DFT results

crystal & space group & theory & result \\
\hline
Ti6Ru7Al(21-30) surface & R-3 & DFT (r2SCAN) & surface energy 3.0 J/m2 \\
MgCdZn2S4 & P-4m2 & DFT (r2SCAN) & shear modulus μ 25 GPa; Young's modulus (Y) 68 GPa \\
KVTeO5 & P21/c & r2SCAN+rVV10 & E_f -2.0 eV per atom \\
Mo3Ga2N2(10-10) surface & P-6m2 & DFT (r2SCAN) & surface energy 1.6 J/m2 \\
Sr8O7(O2) & C2/c & DFT (r2SCAN) & magnetization M 0.0 μ_B/atom \\
Sr2SiO4 & Pnma & G0W0 from r2SCAN & theoretical E_g (G0W0) 6.38 eV \\
Ca2AgIO6(011) surface & Pnnm & DFT (r2SCAN) & surface energy 0.7 J/m2 \\
Cu8Si & I4/mmm & DFT (r2SCAN) & E_f 0.0 eV per atom \\